DFT results

RbBiZnF6 in P-31c, no. 163 by r²SCAN shifted to the HSE06 gap → direct absorption onset at α = 1 μm⁻¹ 6.20 eV, calculated absorption threshold measured from the band-gap energy 0.27 eV, direct absorption onset at α = 10 μm⁻¹ 6.40 eV, direct absorption coefficient at 589 nm 0.00 per μm, ideal solar cell efficiency for a 0.5 μm thick absorber with direct absorption only 0.0 %
C5H6N4OS in C2/c, no. 15 by r²SCAN+rVV10 shifted to the HSE06 gap → direct absorption onset at α = 1 μm⁻¹ 3.41 eV, calculated absorption threshold measured from the band-gap energy 0.10 eV, direct absorption onset at α = 10 μm⁻¹ 3.56 eV, direct absorption coefficient at 589 nm 0.00 per μm, ideal solar cell efficiency for a 0.5 μm thick absorber with direct absorption only 1.6 %